Simulation summary

Calculations on a P-for-N substitution (P_N) in AlN (aluminum nitride) (lowest formation energy configuration for each q) with HSE06 (remark: not checked against measurements) yield a CTL (+1/0) referenced to the valence band edge, cell volume changed hydrostatically by -1.5% of 0.979 eV, a CTL (+1/0) referenced to the valence band edge, cell volume changed hydrostatically by +1.5% of 0.938 eV, a (+1/0) charge transition level above the VBM at -2% biaxial strain in the (001) plane of 0.966 eV, a (+1/0) charge transition level above the VBM at +2% biaxial strain in the (001) plane of 0.918 eV, a CTL (+1/0) from the valence band edge at -1% strain, [100] uniaxial loading, most favourable orientation of 0.965 eV and a CTL (+1/0) from the valence band edge at +1% strain, [100] uniaxial loading, most favourable orientation of 0.950 eV.

Calculations on a Zn-for-Si substitution (Zn_Si) in 3C-silicon carbide (lowest formation energy configuration for each q) with HSE06 (remark: not checked against measurements) yield a CTL (-1/-2) referenced to the valence band edge, cell volume changed hydrostatically by -1.5% of 1.352 eV, a CTL (-1/-2) referenced to the valence band edge, cell volume changed hydrostatically by +1.5% of 1.336 eV, a charge transition level ε(-1/-2) relative to the VBM at -2% biaxial strain in the (001) plane, most favorable defect orientation of 1.311 eV, a charge transition level ε(-1/-2) relative to the VBM at +2% biaxial strain in the (001) plane, most favorable defect orientation of 1.201 eV, a CTL (-1/-2) from the valence band edge at -1% strain, [110] uniaxial loading, most favourable orientation of 1.307 eV and a CTL (-1/-2) from the valence band edge at +1% strain, [110] uniaxial loading, most favourable orientation of 1.319 eV.

Calculations on a Cd-for-Hf substitution (Cd_Hf) in monoclinic hafnium dioxide in P21/c (lowest formation energy configuration for each q) with HSE06 (remark: not checked against measurements) yield a CTL (0/-2) referenced to the valence band edge, cell volume changed hydrostatically by -1.5% of 1.315 eV, a CTL (0/-2) referenced to the valence band edge, cell volume changed hydrostatically by +1.5% of 1.297 eV, a (0/-2) charge transition level above the VBM at -2% biaxial strain in the (001) plane of 1.361 eV, a (0/-2) charge transition level above the VBM at +2% biaxial strain in the (001) plane of 1.303 eV, a defect level E(0/-2) − Ev, uniaxially stressed along [100] to -1% strain of 1.321 eV and a defect level E(0/-2) − Ev, uniaxially stressed along [100] to +1% strain of 1.284 eV.